Computed values

At the harmonic transition-state theory on RPBE//rev-vdW-DF2 level, cyclo[C(CH<sub>2</sub>CH<sub>3</sub>)(O)CHCHCHCHCH]_ads → cyclo[C(CH<sub>2</sub>CH<sub>3</sub>)(O)CHCCHCHCH]_ads + H_ads at the ruthenium (0001) surface shows a log10 k<sub>fwd</sub> (s⁻¹) at 200 °C of 5.2, a log10 k<sub>fwd</sub> (s⁻¹) at 300 °C of 6.6, a log10 k<sub>fwd</sub> (s⁻¹) at 400 °C of 7.6 and a log₁₀(k_−1/s⁻¹), reverse step, per site with θ = 1 for each reacting adsorbate, T = 300 °C of 8.4.